Simulation summary

Crystal	Case	Theory	Length of the Cl–Ca bond formed in the reaction, in the product geometry [angstrom]
CaF2(111)	ligand transfer F* + SiCl2(CH3)2 → Cl* + SiFCl(CH3)2, which hands Cl to a top Ca atom (originally bonded to 7 F), 1.52 nm² surface cell	r2SCAN+rVV10	2.81